According to r²SCAN, Na₄Ga₃Ge₃O₁₂Cl sodalite has a bulk over shear modulus of 2.72, a longitudinal sound speed of 5.07 km/s, a transverse sound speed of 2.52 km/s, a mean sound speed of 2.83 km/s, a Debye temperature of 331 K and a minimum lattice thermal conductivity of 0.87 W/(m K).
At the r²SCAN level, tetragonal LaRhGa (P4/nmm) shows a field gradient Vzz (Ga) of -2.42 ×10²¹ V/m², a field gradient's asymmetry (Ga) of 0.00, a quadrupole coupling size (Ga) of 9.99 MHz and a highest NQR line (Ga) of 4.99 MHz.
According to r²SCAN, tetragonal Sr₅AgIn₄ (P4/mmm) has an electrons per atom (filled shells, Ag 4d) of 9.9, a band centre from the Fermi level (filled shells, Ag 4d) of -4.72 eV, an electrons per atom (filled shells, In 5s) of 1.6, a band centre from the Fermi level (filled shells, In 5s) of -5.16 eV, an electrons per atom (filled shells, In 5p) of 2.7 and a band centre from the Fermi level (filled shells, In 5p) of -1.21 eV.
At the r²SCAN level, orthorhombic Sc₃Ni₄Si₄ (Immm) shows a reflectance (450 nm) of 47 %, a reflectance (550 nm) of 51 %, a reflectance (633 nm) of 50 % and a reflectance (650 nm) of 50 %.